Simulation summary

Zn7S4Se3 in Cm, neutral sulfur vacancy defect (site 4 of 4), 28-atom supercell by DFT-HSE06 -> computed width of the largest electronic gap close to E_F 2.496 eV, computed energy separation between the highest filled and lowest empty states 2.496 eV
FeCrTl2F6 in I4/mmm by r²SCANh -> computed width of the largest electronic gap close to E_F 2.105 eV, computed energy separation between the highest filled and lowest empty states 2.105 eV, highest spin moment of any atom 3.769 Bohr magnetons